Simulation summary

formula; case; theory; remark; result
(100) surface of LiF; ligand transfer F* + SiHCl(CH3)2 → H* + SiFCl(CH3)2, which hands H to a top Li atom (originally bonded to 5 F), 1.18 nm² slab cell; HSE06-D3(BJ)//r2SCAN+rVV10; "not checked against measurements; a surface atom is also pulled from its site; the product has a lower form"; "overall reaction energy, separated reactants to separated products 3.12 eV; desorption energy of the volatile product 1.02 eV"
hydrogenated amorphous carbon (a-C:H) with 36% H (modelled as C96H54); reaction C-C + HBr → C-Br + H-C of one molecule with one C-C bond, at one 1.58 Å bond picked for a low transition state, with the attacked C bonded to 1 H and 2 C, and the leaving C to 4 C at angles of 91°, 113° and 133° to the bond; PBE0-D3(BJ) on r2SCAN+rVV10 geometries; "the same calculation in r2SCAN+rVV10 missed its lab check on reaction energies; the glass is a bond-switching model; the search may have missed a lower form"; reaction energy relative to the gas-phase molecule and the pristine glass (negative = exothermic) -1.05 eV
adsorbed Si3H8 → adsorbed SiH3SiH2SiH2 + adsorbed H on Co/Si-terminated CoSi(100) bearing 2.6 acac ligands per nm²; 1.56 nm² cell, acac: acetylacetonate; rev-vdW-DF2; "not checked against measurements; an adsorbate has partly split; it may split as it lands"; energy of reaction with all species adsorbed separately -0.03 eV
SrTiO3 in the amorphous state; reaction Ti-O + HF → Ti-F + H-O of one molecule with one Ti-O bond, at one 1.79 Å bond chosen for a low-energy saddle point, where the Ti under attack has 5 O neighbours and the leaving O has 2 Ti and 1 Sr, its other bonds lying at 106° and 157° to this one; r2SCAN on r2SCAN+rVV10 geometries; "the same calculation in r2SCAN+rVV10 missed its lab check on reaction energies; a learned potential made the glass; other bonds change too; the search is unsure in glasses with a metal; the molecule falls apart with no barrier; the attacked bond doesn't fully break"; reaction energy relative to the gas-phase molecule and the pristine glass (negative = exothermic) -1.46 eV
dissociation of adsorbed N(CH3)2 into adsorbed CH3NCH2 and H on Ni/Si-terminated NiSi(010) (b < a < c setting); -; optB88-vdW//rev-vdW-DF2; not checked against measurements; energy of reaction with all species adsorbed separately -0.45 eV
the reaction CHCHCCHCH* → CHCHCCHC* + H* on Ir(100); -; optB88-vdW//rev-vdW-DF2; not checked against measurements; energy of reaction with all species adsorbed separately 0.48 eV
elementary step AlH3* → AlH2* + H* at the Al/Ru-terminated (110) surface of RuAl; -; rev-vdW-DF2; this method puts whole depositions too far uphill; energy of reaction with all species adsorbed separately 0.04 eV
decomposition of WOF4* to WOF3* + F* over silicon-terminated tetragonal WSi2(112) with preadsorbed oxygen (12.1 atoms/nm²); slab cell with a surface area of 1.24 nm²; r2SCAN+rVV10//rev-vdW-DF2; "this method puts whole depositions too far uphill; the surface itself rearranges; an adsorbed state may be short-lived; it may split as it lands; the layer rearranges into a higher form than its reference, and a lower one may exist; may include a further rebuilding of the surface"; energy of reaction with all species adsorbed separately -1.24 eV
the reaction Ta(CH3O)(NH2)* → Ta(CH3OH)(NH)* on N-terminated ε-TaN(10-11); -; RPBE//rev-vdW-DF2; this method puts whole depositions too far uphill; energy of reaction with all species adsorbed separately 1.38 eV
bare Pt(111); "reaction WCl4* → WCl3* + Cl* (further dissociation; following WCl5 → WCl4* + Cl*; the grafted W is bonded to three Pt of the surface), 1.07 nm² cell"; r2SCAN+rVV10; "not checked against measurements; its electronic state is in doubt"; Δ_rE -0.08 eV
MoS2 monolayer; etch step O3(g) → O (on 1 S) + O2 (near the surface, with no covalent bond to it) (O3 breaking its O-O bond), 1.40 nm² slab cell; r2SCAN+rVV10; "not checked against measurements; its electronic state is in doubt"; reaction energy referenced to the separated reactants -2.48 eV
reaction Al(CH3)3* → Al(CH3)2* + CH3* on Al/Sc-terminated Al3Sc(111) precovered with 8.6 CH3 per nm²; slab cell with a surface area of 1.16 nm²; rev-vdW-DF2; this method puts whole depositions too far uphill; energy of reaction with all species adsorbed separately 1.15 eV
reaction Zr(CH3)2Cp2* → Zr(CH2)(CH3)Cp2* + H* on Si-terminated ZrSi2(021) (axes c < a < b); -; rev-vdW-DF2; this method puts whole depositions too far uphill; energy of reaction with all species adsorbed separately -0.90 eV
otherwise clean AlN(11-20) surface; reaction C2H5* + H* → C2H6(g) (recombinative desorption) at two bonded surface atoms (Al-C2H5 and N-H), A_cell = 1.07 nm²; HSE06-D3(BJ)//r2SCAN+rVV10; not checked against measurements; reaction energy to the separated products 0.80 eV
Zr2Al2O7 in the amorphous state; reaction Zr-O + H2 → Zr-H + H-O of one molecule with one Zr-O bond, lowest among the bonds of this kind examined; r2SCAN on r2SCAN+rVV10 geometries; "the same calculation in r2SCAN+rVV10 missed its lab check on reaction energies; a learned potential made the glass; the search is unsure in glasses with a metal; the attacked bond doesn't fully break"; reaction energy relative to the gas-phase molecule and the pristine glass (negative = exothermic) 0.66 eV
uncovered Ta(110) surface; reaction SiHMe3 → SiMe3* + H* (dissociative adsorption), in-plane supercell area 1.23 nm²; RPBE//r2SCAN+rVV10; not checked against measurements; "energy of reaction, from isolated reactants to product -0.90 eV; reaction energy relative to the separated reactants, product at the best site found -0.98 eV"
α-cristobalite SiO2(101) with 4.9 single silanols per nm²; "reaction O-VO(OiPr)2* → O-VO(OH)(OiPr)* + MeCH=CH2 (alkene elimination; following O-H* + VO(OiPr)3 → O-VO(OiPr)2* + iPrOH; the grafted V is bonded to one O of the surface), 1.63 nm² cell"; r2SCAN+rVV10; not checked against measurements; "reaction energy to the separated products 1.28 eV; best-site reaction energy, products separated 1.03 eV; surface reaction energy excluding product desorption 0.77 eV; desorption energy of the gas-phase product 0.51 eV"
GaN(0001), with NH2 on three in four of the top Ga atoms and NH3 on the rest; etch step *Ga + *NH2 + HCl(g) → *Ga-Cl + NH3(g) (HCl turning NH2 into NH3), 1.05 nm² cell; HSE06-D3(BJ)//r2SCAN+rVV10; "not checked against measurements; the polar slab has an unscreened field"; "energy of the separated products relative to the separated reactants, at the most favourable site found -1.39 eV; final-state energy before desorption, relative to the separated reactants -0.82 eV"
clean GaAs(001)-β2(2×4); reaction PH2C(CH3)3(g) → PHC(CH3)3* + H* (dissociative adsorption) at the two atoms of one dimer (bare As and bare As), the dimer is a top one, 2.55 nm² cell; ωB97M-V//r2SCAN+rVV10; not checked against measurements; energy of reaction, from isolated reactants to product -0.28 eV
uncovered Co(0001) surface; reaction Cu(acac)2 → Cu(acac)* + acac* (dissociative adsorption), in-plane supercell area 0.84 nm²; RPBE//r2SCAN+rVV10; not checked against measurements; "energy of reaction, from isolated reactants to product 0.22 eV; reaction energy relative to the separated reactants, product at the best site found 0.08 eV"
Al(CH3)2 + NiCl2 → Al(CH3)2Cl + NiCl reaction with all species adsorbed on Al-terminated NiAl(100); -; RPBE//rev-vdW-DF2; this method puts whole depositions too far uphill; energy of reaction with all species adsorbed separately 0.06 eV
reaction Zr(MeCp)* → Zr(cyclo[C(CH2)CHCHCHCH])* + H* on Al-terminated D023-ZrAl3(110); -; optB88-vdW//rev-vdW-DF2; this method puts whole depositions too far uphill; energy of reaction with all species adsorbed separately 0.31 eV
reaction cyclo[C(CH2CH3)(Si)CHCHCHCH]* → (EtCp)* + Si* on Co/Si-terminated CoSi2(110); -; RPBE//rev-vdW-DF2; not checked against measurements; energy of reaction with all species adsorbed separately 0.22 eV
amorphous SiOₓ with x = 1.75 (modelled as Si40O70); reaction Si-Si + HBr → Si-Br + H-Si of one molecule with one Si-Si bond, mean over 3 typical bonds; PBE0-D3(BJ) on r2SCAN+rVV10 geometries; "the same calculation in r2SCAN+rVV10 missed its lab check on reaction energies; the glass is a bond-switching model; many such bonds gave no path"; reaction energy relative to the gas-phase molecule and the pristine glass (negative = exothermic) 1.19 eV